1T-HfS2, Pb dopant on a Hf site
functional: r²SCAN+rVV10 with HSE06 band edges
remark: a lower state may be missing
highest stable charge: 0.00 e

Si dangling bond back-bonded to two O and one Ge near the SiO2/Ge(001) interface, 1.1 Å into the amorphous SiO2 from interface 2, total charge 0, reaction: Si• + NH3 → Si-NH2 + H
functional: HISS
remark: one path at one site in one model; the bonds that change differ from those named; the released atom ends up bonded, not free; an end point may not be fully relaxed; more than one step, with one saddle converged; not checked against measurements
energy of the transition state relative to the neutral dangling bond alone and NH3 in the gas: 0.39 eV

oxidation of the Si-Si bond in the SiH3-SiH3 cluster (a model for silicon) by H2O2 in aqueous medium, no further explicit waters, etchant at 1 mol/L, one-step oxidation
functional: LC-ωPBE-D3(BJ)/SMD//B3LYP-D4
remark: this method missed its lab check
Gibbs energy barrier at 25 °C (largest rise from the reactants or any minimum reached first): 175.0 kJ/mol
log10 of the Eyring rate per bond in s⁻¹ (25 °C, 1 mol/L of etchant): -17.9

Sn_i in amorphous Si2N2O, mean over cells' lowest sites
functional: r2SCAN meta-GGA
remark: not checked against measurements; a learned potential made the glass; the guest binds to a flaw of the glass in some cells
transition level above valence band (+2/0): 1.15 eV